DFT results

[GLLB-SC] GeHf₅N₈ (#6): computed bandgap = 2.61 eV
[r2SCAN+SOC] In₄PN₃ (#215): hardness (Vickers, empirical estimate) = 6.784 GPa, vL (polycrystal) = 5.290 km s⁻¹, polycrystalline shear wave velocity = 2.692 km s⁻¹, θD from the mean sound velocity = 343.9 K
[DFT-PBE] Sn₂PbSrO₆ (#121): computed direct band gap = 1.923 eV
[DFT-PBEsol] Ti₂SrBaO₆ (#107), uniaxial strain ε = -1% along [100] (remark: doubtful): orientationally averaged effective hole mass (harmonic average) = 1.120 m_e
[DFT-PBE] W2Se3Te, sheet, +2% biaxial strain in its plane: computed direct band gap = 1.210 eV
[PET-MAD-S 1.6+D3(BJ) (machine-learned potential)] Bi2Sb2Se3Te3 (Cm), +1.5% biaxial strain in the (001) plane: V/N = 31.4 A^3/atom
[DFT-PBE] AlSc₃Y₂N₆ (#12), P = 15 GPa: a-axis lattice constant = 5.531 Å, length of lattice vector b = 9.490 Å, cell length c = 5.510 Å, crystal density = 5.185 g/cc, average distance from each atom to its closest neighbor = 2.171 Å, shortest N nearest-neighbour distance = 2.108 Å
[PET-OMAD-S (machine-learned potential)] Ta2VN3 (P-6), -0.8% uniaxial strain along [1-100]: V/N = 10.5 A^3/atom